compound & system & method & off-centre shift of lithium relative to the lattice site [Å] \\
\hline
tetragonal rutile stannic oxide & Li$_{\mathrm{Sn}}$ defect, charge -3 & r2SCAN & 0.00 \\